DFT results

compound  case  theory  In-P WBO (bond to leaving group)  IAO partial charge of the central In [e]  IAO charge on the leaving P [e]
TS3 for In–P cleavage by HBr in the InP cluster model In(OH)₂(H₂O)-PH₂ in aqueous solution  3 further explicit waters, etchant at 1 mol/L, its parts already together, a path on which the metal first binds the new group; at this point: In-P breaks  ωB97M-V/SMD//B3LYP-D4  0.11  1.37  0.07